Calculated properties

Compound; Symmetry; Case; Theory; Remark; Energy relative to the R-3 order with 67% unlike pairs [meV/atom]
TiAl₂BaO₆; R3, No. 146; R3 chemical order, 33% hetero-pairs; MACE-MPA-0 (machine-learned potential); -; 42.56
Ag2TeBr6; R-3; R3 order with 67% unlike pairs; rev-vdW-DF2; -; 0.015
Ag₂TeCl₆; R3̄, No. 148; R3̄ chemical order, 33% hetero-pairs; HSE06+D3(BJ); doubtful: it includes the strain energy of another functional's geometry; 15.05
Sn₂TiTe₆; R3̄, No. 148; R3̄ chemical order, 33% hetero-pairs; PET-OMat-S (machine-learned potential); doubtful: it includes the strain energy of another functional's geometry; 9.002